a Cr₂Ti₃N₅(001) slab [#71] (21.9 Å film) was studied in MS-PBEl, where its workfunction equals 3.06 eV.
an Ag₅ScY₄(110) slab [#123] (9.9 Å film) was studied in r²SCAN, where its workfunction equals 3.34 eV.
A (110) film of MgZr2Pt (about 12 Å thick, with Cd for the outermost Mg) was studied in PBEsol, where its workfunction equals 4.01 eV.
a RbFrO₄(010) slab [#12] (6.4 Å film) was studied in r²SCAN, where its workfunction equals 3.87 eV.